First-principles data

## Ga2Ni5Si (I4/mmm)
DFT (r2SCAN) results
electrons per atom (filled shells, Ni 3d): 8.9
band centre from the Fermi level (filled shells, Ni 3d): -2.17 eV
electrons per atom (filled shells, Ga 4s): 1.0
band centre from the Fermi level (filled shells, Ga 4s): -8.08 eV
electrons per atom (filled shells, Ga 4p): 2.5
band centre from the Fermi level (filled shells, Ga 4p): -5.00 eV

## InGa5Sn4 (P4/mmm)
DFT (r2SCAN) results
electrons per atom (filled shells, Ga 4p): 1.7
band centre from the Fermi level (filled shells, Ga 4p): -4.05 eV
electrons per atom (filled shells, Sn 5s): 1.5
band centre from the Fermi level (filled shells, Sn 5s): -6.48 eV
electrons per atom (filled shells, Sn 5p): 2.2
band centre from the Fermi level (filled shells, Sn 5p): -3.54 eV

## C16H8Fe3N2O9S2 (P-1)
r2SCAN+rVV10 results
electrons per atom (filled shells, C 2p): 2.4
band centre from the valence band top (filled shells, C 2p): -5.80 eV
electrons per atom (filled shells, O 2p): 4.4
band centre from the valence band top (filled shells, O 2p): -6.52 eV
electrons per atom (filled shells, S 3p): 4.5
band centre from the valence band top (filled shells, S 3p): -2.89 eV

## SnAlBa2Se5 (Cmc21)
r2SCAN+rVV10 results
electrons per atom (filled shells, Ba 5p): 6.0
band centre from the Fermi level (filled shells, Ba 5p): -13.03 eV
electrons per atom (filled shells, Al 3p): 1.7
electrons per atom (filled shells, Sn 5s): 1.6
band centre from the Fermi level (filled shells, Sn 5s): -6.37 eV
electrons per atom (filled shells, Sn 5p): 1.9

## BaCu2BSe4 (I-42m)
DFT (r2SCAN) results
electrons per atom (filled shells, Ba 5p): 6.0
band centre from the Fermi level (filled shells, Ba 5p): -12.35 eV
electrons per atom (filled shells, Cu 3d): 9.7
band centre from the Fermi level (filled shells, Cu 3d): -2.08 eV
electrons per atom (filled shells, B 2p): 2.3
electrons per atom (filled shells, Se 4p): 4.7

## Sr2ScAg3Sb4 (P-4m2)
r2SCAN+rVV10 results
electrons per atom (filled shells, Sb 5p): 4.1
band centre from the Fermi level (filled shells, Sb 5p): -3.35 eV

## Rh3La2Sb2 (I213)
DFT (r2SCAN) results
electrons per atom (filled shells, Sb 5s): 1.6
band centre from the Fermi level (filled shells, Sb 5s): -9.50 eV
electrons per atom (filled shells, Sb 5p): 3.5
band centre from the Fermi level (filled shells, Sb 5p): -2.81 eV

## AlNiTm (P-62m)
DFT (r2SCAN) results
electrons per atom (filled shells, Tm 5d): 2.2
band centre from the Fermi level (filled shells, Tm 5d): -2.34 eV
electrons per atom (filled shells, Ni 3d): 8.9
band centre from the Fermi level (filled shells, Ni 3d): -2.00 eV
electrons per atom (filled shells, Al 3p): 2.3
band centre from the Fermi level (filled shells, Al 3p): -2.80 eV